{"compound": "WO₃ in the amorphous state", "system": "one N2 molecule, at one cell's lowest site, centred 2.48 Å from the nearest atom of the undisturbed glass, closest contact N to W 2.66 Å", "method": "PBE0-D3(BJ) on r2SCAN+rVV10 geometries", "remark": "not checked against measurements; a learned potential made the glass; bonds of the glass change; its cells are open ones, with large voids; counted from a lower form of the glass", "incorporation energy relative to the isolated gas species (negative if bound) [eV]": -0.18}
{"compound": "Nb₂N", "space_group": "P3̄1m", "system": "tungsten in an interstitial position (Wᵢ)", "method": "RPBE on r2SCAN geometries", "remark": "not checked against measurements", "solution energy of W relative to bulk W [eV]": 6.46}
{"compound": "extra Be atom in porous OSG (SiCOH) with CH3:Si = 2:3", "system": "charge 0, mean over cells' lowest sites", "method": "PBEsol on r2SCAN geometries", "remark": "not checked against measurements; the glass is a bond-switching model", "solution energy referenced to bulk Be [eV]": 0.59, "solution energy relative to a free beryllium atom [eV]": -3.39}
{"compound": "ScAl", "space_group": "Pm-3m", "system": "Ir on Sc's site", "method": "RPBE on r2SCAN geometries", "remark": "not checked against measurements; may not be converged with the cell's size", "solution energy of Ir relative to bulk Ir and bulk Sc [eV]": -0.26}
{"compound": "HfN", "space_group": "Fm3̄m", "system": "P trapped at a vacancy of N, P next to 6 Hf, including the vacancy's formation, P taken from PH3 with release of H2, removed N referred to the pure element", "method": "PBEsol on rescaled r2SCAN geometries", "remark": "not checked against measurements", "heat of solution without zero-point correction [eV]": 3.71, "ΔE_sol (with r2SCAN ZPE correction) [eV]": 3.56}
{"compound": "TaN", "space_group": "P6̄2m", "system": "substitutional tin impurity at the tantalum site (SnTa), the lowest of the inequivalent sites, rich limits set by the pure elements or spontaneous vacancies, ignoring other compounds", "method": "RPBE on r2SCAN geometries", "remark": "not checked against measurements; may not be converged with the cell's size", "solution energy of Sn under Ta-rich conditions, relative to bulk Sn [eV]": 3.87, "solution energy of Sn under N-rich conditions, relative to bulk Sn [eV]": 1.91}
{"compound": "RhAl", "space_group": "Pm-3m", "system": "In on Rh's site, rich limits set by the pure elements or spontaneous vacancies, ignoring other compounds", "method": "PBEsol on r2SCAN geometries", "remark": "not checked against measurements; may not be converged with the cell's size", "solution energy of In under Rh-rich conditions, relative to bulk In [eV]": 4.31, "solution energy of In under Al-rich conditions, relative to bulk In [eV]": 2.37}
{"compound": "GeS₂ in the amorphous state", "system": "one CO2 molecule, at one cell's lowest site, centred 2.67 Å from the nearest atom of the undisturbed glass, closest contact O to Ge 2.52 Å", "method": "PBE0-D3(BJ) on r2SCAN+rVV10 geometries", "remark": "not checked against measurements; a learned potential made the glass", "incorporation energy relative to the isolated gas species (negative if bound) [eV]": -0.41}
{"compound": "interstitial Rh atom in a-SiO₂ with an OH:Si ratio of 1:6", "system": "charge -1, Fermi level at mid-gap, mean over cells' lowest sites", "method": "PBEsol on r2SCAN geometries", "remark": "not checked against measurements; the glass is a bond-switching model; the glass settled further in some cells", "solution energy referenced to bulk Rh [eV]": 4.66, "solution energy relative to a free rhodium atom [eV]": -2.01}
{"compound": "Ta₅N₆", "space_group": "P6₃/mcm", "system": "substitutional cadmium impurity at the tantalum site (CdTa), the lowest of the inequivalent sites", "method": "RPBE on r2SCAN geometries", "remark": "not checked against measurements", "solution energy of Cd relative to bulk Cd and bulk Ta [eV]": 3.25}
{"compound": "Pd₂Si", "space_group": "P6̄2m", "system": "substitutional chromium impurity at the palladium site (CrPd), the lowest of the inequivalent sites", "method": "RPBE on r2SCAN geometries", "remark": "not checked against measurements", "solution energy of Cr relative to bulk Cr and bulk Pd [eV]": 1.10}
{"compound": "TiAl₃", "space_group": "I4/mmm", "system": "substitutional bismuth impurity at the titanium site (BiTi)", "method": "PBEsol on r2SCAN geometries", "remark": "not checked against measurements", "solution energy of Bi relative to bulk Bi and bulk Ti [eV]": 3.83}
{"compound": "an extra Be atom in amorphous Mo2C", "system": "relaxed from the largest voids, mean over sites", "method": "r2SCAN", "remark": "not checked against measurements; a learned potential made the glass", "solution energy referenced to bulk Be [eV]": -0.17}
{"compound": "ZrN", "space_group": "Fm3̄m", "system": "Br trapped at a vacancy of Zr, Br next to 6 N and 4 Zr, including the vacancy's formation, Br taken from HBr with release of H2, removed Zr referred to the pure element", "method": "RPBE on rescaled r2SCAN geometries", "remark": "not checked against measurements", "heat of solution without zero-point correction [eV]": 7.57, "ΔE_sol (with r2SCAN ZPE correction) [eV]": 7.58}
{"compound": "CoSi2", "space_group": "Fm-3m", "system": "interstitial Ir", "method": "r2SCAN", "remark": "not checked against measurements; it pushes an atom of Co off its site", "solution energy of Ir relative to bulk Ir [eV]": -0.79}
{"compound": "RuO₂", "space_group": "P4₂/mnm", "system": "Cl trapped at a vacancy of Ru, Cl next to 1 O, including the vacancy's formation, Cl taken from HCl with release of H2, removed Ru referred to the pure element", "method": "r2SCAN+rVV10 on rescaled r2SCAN geometries", "remark": "not checked against measurements; run without spin, though r2SCAN would give the crystal moments", "heat of solution without zero-point correction [eV]": 6.57, "ΔE_sol (with r2SCAN ZPE correction) [eV]": 6.58}